Simulation summary

| Crystal | Space group | Case | Theory | Remark | Formation enthalpy [eV] |
|---|---|---|---|---|---|
| orthorhombic LaAuSTe | No. 57 | neutral native tellurium interstitial (Te_i), 32-atom cell, from the pure elements | PBEsol | - | 2.29 |
| In2Ga2S3Se | R3m | neutral S-on-In antisite (site 2 of 2), 32-atom cell, from the pure elements | rVV10 | - | 2.33 |
| trigonal Ta2WCN2 | No. 156 | neutral nitrogen vacancy defect (Vac_N) (next to 6 Ta), 24-atom cell, from the pure elements | r²SCAN | - | 4.98 |
| ZrTe3 | - | neutral Te vacancy (next to 4 Zr) in a sheet, 32-atom cell, Te-rich | LDA | doubtful: it includes the strain energy of another functional's geometry | 2.08 |
| hexagonal Ta3NiS6 | No. 182 | neutral tantalum vacancy defect (Vac_Ta) (site 1 of 2), 40-atom cell, from the pure elements | SevenNet-0 (machine-learned potential) | - | 3.63 |
| TaNbC2 | P-6m2 | neutral C interstitial, 32-atom cell, from the pure elements | PET-OMat-S (machine-learned potential) | - | 2.80 |
| TaNbW2 | Fm-3m | neutral W-on-Ta antisite, 32-atom cell, from the pure elements | HSE06 | doubtful: it includes the strain energy of another functional's geometry | -0.11 |
| ScPd5Sb | P4/mmm | neutral Pd vacancy (12-fold site), 28-atom cell, from the pure elements | LAK | doubtful: it includes the strain energy of another functional's geometry | 1.68 |
| orthorhombic In3Ga3P4As2 | No. 25 | neutral oxygen interstitial (O_i), 24-atom cell, from the pure elements | N12 | doubtful: it includes the strain energy of another functional's geometry | -1.77 |
| tetragonal ordered AlP0.5As0.5 | No. 115 | neutral arsenic-on-phosphorus antisite (As_P), 32-atom cell, from the pure elements | MACE-MPA-0 (machine-learned potential) | - | 0.29 |
| Ga2Al3P3Sb2 | Imm2 | neutral Ga-on-P antisite (next to 4 Al), 30-atom cell, from the pure elements | MACE-MPA-0 (machine-learned potential) | - | 2.08 |
| orthorhombic SrHf2N3 | No. 71 | neutral strontium vacancy defect (Vac_Sr), 30-atom cell, from the pure elements | rev-vdW-DF2 | doubtful: it includes the strain energy of another functional's geometry | 1.83 |
| rhombohedral Mg3TiTa3N8 | No. 166 | neutral nitrogen vacancy defect (Vac_N) (6-fold site), 30-atom cell, from the pure elements | MACE-MPA-0 (machine-learned potential) | - | 3.39 |
| tetragonal Fe2IrCo2NiGa2 | No. 115 | neutral iridium vacancy defect (Vac_Ir), 32-atom cell, from the pure elements | AM05 | doubtful: it includes the strain energy of another functional's geometry | 1.62 |
| trigonal HfOsAs | No. 157 | neutral osmium vacancy defect (Vac_Os), 27-atom cell, from the pure elements | HSE06 | doubtful: it includes the strain energy of another functional's geometry | 0.21 |
| monoclinic ordered In0.8Ga0.2P0.2Sb0.8 | No. 8 | neutral antimony vacancy defect (Vac_Sb) (site 4 of 4), 30-atom cell, from the pure elements | WC | doubtful: it includes the strain energy of another functional's geometry | 2.42 |